1. N on O's site in a stack of amorphous HfO2 between TaN(001) electrodes with 4.8 more O per nm², 2.1 Å from the electrode's outer plane at interface 1, at a site bonded to 2 Hf + 1 Ta, 8.0×10¹³ per cm²: HSE06 (remark: one site in one model; includes a wider rearrangement of the stack; only its sign was checked against measurements) change in electron barrier height, ΔΦ$_B$,n (positive = higher EWF) 0.06 eV